DFT results

compound, system, theory, remark, shortest bond from adsorbate O to surface W [Å], shortest bond from adsorbate Hf to surface O [Å], largest change in Hf-O bond length on adsorption [Å], largest change in C-O bond length on adsorption [Å], largest change in C-C bond length on adsorption [Å]
"Hf(OtBu)4 adsorbed on W(110), with half a layer of O in threefold hollows (2×1)", "undissociated, 0.59 molecules/nm²", r²SCAN+rVV10, "at best metastable, as a reacted form is lower in r2SCAN+rVV10", 2.30, 2.12, 0.320, 0.063, -0.016